Crystal, Method, Remark, Thermal ionisation energy of the acceptor [eV]
"GaN, doped with 10^15 cm⁻³ Mg, grown at 750 °C with anion share 1 and 10^−2 bar of hydrogen", VASP (PBEsol), "hydrogen from H2 or its compound with the anion, whichever gives it the lower chemical potential", 0.218
"aluminum-doped 4H-SiC with a doping concentration of 10^20.4 cm⁻³, grown at 2200 °C and anion share 1", HSE06 with charged-cell correction, -, 0.213
"crystal of GeO2 with indium doping of 10^15 per cm³, thermally annealed at 1000 °C following 1200 °C growth at anion share 1 under hydrogen at 10^0 bar", VASP (PBEsol with hybrid band edges), "hydrogen from H2 or its compound with the anion, whichever gives it the lower chemical potential", 0.112
Ca-doped CuScO2 (10^16 cm⁻³) grown at 1100 °C with an anion share of 1 and a Cu share of 0.5, VASP (PBEsol), -, 0.256
"crystal of Cu2O with sodium doping of 10^18 per cm³, thermally annealed at 400 °C following 600 °C growth at anion share 0.2 under hydrogen at 10^−2 bar", VASP (PBEsol), "hydrogen from H2 or its compound with the anion, whichever gives it the lower chemical potential", 0.145
"CuGaO2 grown in a hydrogen ambient (10^−2 bar, 1100 °C, anion share 1, Cu share 0.5) with Zn at a doping level of 10^20.7 cm⁻³ and given a post-growth anneal at 400 °C", VASP (PBEsol with hybrid band edges), "hydrogen from H2 or its compound with the anion, whichever gives it the lower chemical potential", 0.452
"WS2:Nb ([Nb] = 10^20.6 cm⁻³, growth temperature 1100 °C, anion share 0.4)", HSE06 with charged-cell correction, -, 0.177
"sodium-doped ZnO with a dopant concentration of 10^18 cm⁻³, grown at 1000 °C with anion share 1 and a hydrogen partial pressure of 10^0 bar", VASP (PBEsol with hybrid band edges), "hydrogen from H2 or its compound with the anion, whichever gives it the lower chemical potential", 0.579
"SnS, doped with 10^19.7 cm⁻³ Na, grown at 500 °C with anion share 1", HSE (33% exact exchange) with charged-cell correction, -, 0.00140
"magnesium-doped AlN containing 4 mol% GaN, with a dopant concentration of 10^15.5 cm⁻³, after growth in 10^0 bar of hydrogen at 1100 °C and anion share 1 followed by annealing at 1000 °C", VASP (PBEsol with hybrid band edges), "hydrogen from H2 or its compound with the anion, whichever gives it the lower chemical potential", 1.19
CuI co-doped with 10^15.1 cm⁻³ Li and 10^15 cm⁻³ Cd and grown at 285 °C with an anion share of 1, HSE (33% exact exchange) with PBEsol spin-orbit shift, -, 0.150
"MoTe2, doped with 10^19.5 cm⁻³ Nb, grown at 800 °C with anion share 0.8", HSE06 with charged-cell correction, -, 0.108